Calculated properties

With r2SCAN meta-GGA, we obtain for a neutral Ir vacancy in IrCuIn4 (P4/mmm) (24-atom cell, from the pure elements) a formation energy of 1.07 eV.
With GAM, we obtain for a (11-20) slab of ordered Cd0.25Hg0.5Zn0.25S (P3m1) (10.1 Å film) (remark: doubtful: it includes the strain energy of another functional's geometry) a surface energy per unit area of 0.22 J m⁻².